Simulation summary

At the optB86b-vdW level, a neutral N vacancy (site 3 of 3) in Sc6N5 (C2/m) (33-atom cell, Sc-rich) (remark: doubtful: it includes the strain energy of another functional's geometry) shows an E_form of 0.2 eV.
At the MS0 level, Ru6TaHf5 (No. 71) shows a D(E) averaged from about 0.4 eV below to about 0.4 eV above E_F of 0.440 states/eV per atom.
At the DFT-PBEsol level, a neutral Ti vacancy defect (Vac_Ti) in Al2Ir2Fe2MnTi (No. 115) (32-site supercell) (remark: doubtful) shows a D(E) averaged from about 0.4 eV below to about 0.4 eV above E_F of 0.566 states/eV per atom, a near-E_F spin polarization of 56.77 %, a net spin magnetic moment per cell of 8.119 μB and a maximum atom-resolved spin moment of 2.547 μB.
According to DFT-HSE06, trimagnesium dinitride(11-20) surface (No. 167) (thickness t = 10.8 Å) has an average nearest-neighbor distance of 2.046 Å, a slab thickness between the outermost nuclei of 9.782 Å and a closest atom–atom distance of 1.937 Å.
According to HSE03+SOC, ordered InSe0.5S0.5(100) surface (No. 10) (thickness t = 13.9 Å) (remark: doubtful: it includes the strain energy of another functional's geometry) has a specific surface energy of 0.7 J m⁻².
According to DFT-HSE06, Na2Li2CaBi2 (R-3m) has a calculated min. direct gap of 0.895 eV.
At the TM level, a neutral In vacancy defect (Vac_In) (4-fold site) in In4SnMgSe8 (No. 160) (28-atom supercell, referenced to the pure elements) (remark: doubtful: it includes the strain energy of another functional's geometry) shows an E_form of 0.0 eV.
At the DFT-r2SCAN level, RhLiRb2H6 (No. 164) shows an enthalpy of formation of -0.5 eV/atom.
At the DFT-r2SCAN level, Ti at the Zr position (Ti_Zr) in AlAu2Zr (No. 225) (1 of 8 replaced) shows a ΔE_sub of 0.4 eV.
According to DFT-PBEsol, the (101) surface of TiTa2Ru5Al2 (P4/mmm) (12.1 Å film) has a D(E) averaged from about 0.2 eV below to about 0.2 eV above E_F of 0.558 states/eV per atom.
According to DFT-r2SCAN, W3Ta2Si10(001) surface (No. 12) (thickness t = 10.2 Å) has a work function Φ of 4.1 eV.
According to DFT-r2SCAN, Au at the Zn position (Au_Zn) (site 3 of 5) in Zn5Be5S8Te2 (No. 8) (1 of 10 replaced) (remark: doubtful) has a net spin magnetic moment per cell of 0.333 μB and a maximum atom-resolved spin moment of 0.051 μB.
At the DFT-HSE06 level, SrSnS3 (R-3) shows a calculated min. direct gap of 2.837 eV.
At the DFT-PBEsol level, VScLaAsO8 (No. 119) shows a volume of 13 Å³/atom.
At the DFT-PBEsol level, AlTi8Sb2(110) surface (No. 12) (thickness t = 11.8 Å) shows a work function Φ of 3.7 eV.
According to DFT-r2SCAN, a (110) film of Rh8Pt (about 11 Å thick ({100} on the underlying cubic axes)) has a D(E) averaged from about 0.2 eV below to about 0.2 eV above E_F of 1.453 states/eV per atom.
According to r2SCAN+D4, the (010) surface of CdZn2O3 (Cc) (15.1 Å film) has an E_vac − E_CBM of 4.9 eV.
According to DFT-r2SCAN, a (110) film of LuCd (about 13 Å thick) has a work function Φ of 3.9 eV.
At the DFT-PBEsol level, a neutral Pb vacancy defect (Vac_Pb) in PbZr2C MAX phase (32-atom supercell, referenced to the pure elements) (remark: doubtful) shows an E_form of 2.1 eV.
At the DFT-PBEsol level, Hg substituting for Ga in rhombohedral LaGaO3 (R-3c) (1 in 6) shows a ΔE_sub of 6.5 eV.
According to HISS, Al6PAs5(100) surface (No. 5) (thickness t = 17.9 Å) has an E_vac − E_CBM of 4.3 eV.
At the DFT-PBEsol level, Mg3Cu8In (Cm) shows a D(E) averaged from about 0.4 eV below to about 0.4 eV above E_F of 0.394 states/eV per atom.
At the DFT-HSE06 level, Rb2H2Te(010) surface (No. 15) (thickness t = 8.9 Å) shows an E_vac − E_CBM of 1.2 eV.
At the PBEsol+D3 level, a neutral Br vacancy defect (Vac_Br) in MgRb2Cl2Br2 (No. 139) (35-atom supercell, referenced to the pure elements) (remark: doubtful: it includes the strain energy of another functional's geometry) shows an E_form of 4.9 eV.